compound, system, functional, remark, result
Al2O3/GaN(0001) interface with a nearby nitrogen vacancy, "interface 1: Ga-polar GaN(0001) against Al2O3, site 4.1 Å into GaN with 4 Ga neighbours", TASK, one site in one model; the same calculation in HSE06 missed its lab check, effective correlation energy U (charge +2) -0.17 eV; effective correlation energy U (charge +1) 2.66 eV; effective correlation energy U (charge 0) 0.04 eV
am-Ga2O3, "O atom (bonded to 3 Ga; 3.46 Å from the defect) at interstitial H (charge -1; as a hydroxyl; nearest metals Ga at 2.4 Å, Ga at 2.6 Å, Ga at 2.7 Å, Ga at 2.8 Å and Ga at 2.9 Å)", HSE06 on r2SCAN geometries, "such values missed their lab check; a learned potential made the glass; metals trap two of the electrons, and in HSE06 such forms are almost never as stable as charge +1; includes a lasting rearrangement of the glass", quadrupole coupling C_Q of ¹⁷O 6.44 MHz
In at the coincidence interface of Cu(111) with Ti-terminated TiN(111), "one solute atom per 0.66 nm², matched at 4:3 surface cells, rotated by 30°, TiN strained by -2.4% and -2.4%", RPBE, "the same calculation in r2SCAN missed its lab check; an idealized interface, with no sites tried inside the TiN; the conductor would break within itself first", Rice-Wang change in the work of separation per solute atom (negative if embrittling) (solute on the Cu fracture surface) -0.79 eV
"1T-PtSe2 monolayer, free-standing, with one top-side Se point vacancy and one Sc atom", -, HSE06+rVV10 on r2SCAN+rVV10 geometries, the same calculation in r2SCAN+rVV10 missed its lab check, energy relative to the free atom (at the transition state for passing through) -4.90 eV; energy relative to an adatom on the pristine sheet (at the transition state for passing through) -0.64 eV